Ti₃CoB₂ (Amm2, No. 38) was studied in PBE (remark: metallic, and in good metals electrons carry most of the heat), where its mean sound velocity (Debye average) equals 4.88 km/s, its max. P-wave velocity VP over all directions equals 8.48 km/s, its slowest speed of sound in any crystal direction equals 3.79 km/s, its polycrystalline acoustic impedance equals 41.5 MRayl and its Cahill's glass limit of the phonon thermal conductivity at 300 K equals 1.38 W/m-K.
Ra₂AcBiO₆ (C2/m, No. 12) was studied in r2SCAN, where its mean sound velocity (Debye average) equals 2.25 km/s, its max. P-wave velocity VP over all directions equals 4.62 km/s, its slowest speed of sound in any crystal direction equals 1.32 km/s, its polycrystalline acoustic impedance equals 37.4 MRayl and its Cahill's glass limit of the phonon thermal conductivity at 300 K equals 0.62 W/m-K.
Within r2SCAN, GdAuAl₃ (P4/nmm, No. 129) (remark: metallic, and in good metals electrons carry most of the heat) is found to have a mean sound velocity (Debye average) of 2.65 km/s, a max. P-wave velocity VP over all directions of 4.73 km/s, a slowest speed of sound in any crystal direction of 2.02 km/s, a polycrystalline acoustic impedance of 33.4 MRayl and a Cahill's glass limit of the phonon thermal conductivity at 300 K of 0.66 W/m-K.
NaY2CuSn2 (P3m1) was studied in PBEsol (remark: metallic, and in good metals electrons carry most of the heat), where its mean sound velocity (Debye average) equals 2.88 km/s, its max. P-wave velocity VP over all directions equals 4.54 km/s, its slowest speed of sound in any crystal direction equals 2.46 km/s, its polycrystalline acoustic impedance equals 26.6 MRayl and its Cahill's glass limit of the phonon thermal conductivity at 300 K equals 0.62 W/m-K.
K₂SnAs₂S₆ (P3̄, No. 147) was studied in r2SCAN+rVV10, where its mean sound velocity (Debye average) equals 2.62 km/s, its max. P-wave velocity VP over all directions equals 5.18 km/s, its slowest speed of sound in any crystal direction equals 1.92 km/s, its polycrystalline acoustic impedance equals 13.9 MRayl and its Cahill's glass limit of the phonon thermal conductivity at 300 K equals 0.56 W/m-K.
stannite Cu₂ZnGeS₄ was studied in r2SCAN, where its mean sound velocity (Debye average) equals 3.21 km/s, its max. P-wave velocity VP over all directions equals 5.87 km/s, its slowest speed of sound in any crystal direction equals 2.26 km/s, its polycrystalline acoustic impedance equals 24.2 MRayl and its Cahill's glass limit of the phonon thermal conductivity at 300 K equals 0.81 W/m-K.
Y₄Ag₄O₉ (R3m, No. 160) was studied in r2SCAN, where its mean sound velocity (Debye average) equals 2.67 km/s, its max. P-wave velocity VP over all directions equals 6.37 km/s, its slowest speed of sound in any crystal direction equals 1.62 km/s, its polycrystalline acoustic impedance equals 29.8 MRayl and its Cahill's glass limit of the phonon thermal conductivity at 300 K equals 0.81 W/m-K.
CsICl₂ (R3̄m, No. 166) was studied in r2SCAN+rVV10, where its mean sound velocity (Debye average) equals 1.62 km/s, its max. P-wave velocity VP over all directions equals 3.12 km/s, its slowest speed of sound in any crystal direction equals 1.17 km/s, its polycrystalline acoustic impedance equals 10.5 MRayl and its Cahill's glass limit of the phonon thermal conductivity at 300 K equals 0.29 W/m-K.
Within r2SCAN, FrCsSe₂ (Imm2, No. 44) is found to have a mean sound velocity (Debye average) of 0.89 km/s, a max. P-wave velocity VP over all directions of 2.22 km/s, a slowest speed of sound in any crystal direction of 0.59 km/s, a polycrystalline acoustic impedance of 8.0 MRayl and a Cahill's glass limit of the phonon thermal conductivity at 300 K of 0.14 W/m-K.
Within r2SCAN, Sc3B5C (P-62m) (remark: metallic, and in good metals electrons carry most of the heat) is found to have a mean sound velocity (Debye average) of 8.17 km/s, a max. P-wave velocity VP over all directions of 11.96 km/s, a slowest speed of sound in any crystal direction of 7.08 km/s, a polycrystalline acoustic impedance of 43.6 MRayl and a Cahill's glass limit of the phonon thermal conductivity at 300 K of 1.76 W/m-K.
Within r2SCAN, NpF₅ (I4/m, No. 87) is found to have a mean sound velocity (Debye average) of 1.29 km/s, a max. P-wave velocity VP over all directions of 6.10 km/s, a slowest speed of sound in any crystal direction of 0.87 km/s, a polycrystalline acoustic impedance of 15.0 MRayl and a Cahill's glass limit of the phonon thermal conductivity at 300 K of 0.49 W/m-K.
Within PBE, EuPd₃Si₂ (P6/mmm, No. 191) (remark: metallic, and in good metals electrons carry most of the heat) is found to have a mean sound velocity (Debye average) of 2.64 km/s, a max. P-wave velocity VP over all directions of 5.27 km/s, a slowest speed of sound in any crystal direction of 2.19 km/s, a polycrystalline acoustic impedance of 38.4 MRayl and a Cahill's glass limit of the phonon thermal conductivity at 300 K of 0.71 W/m-K.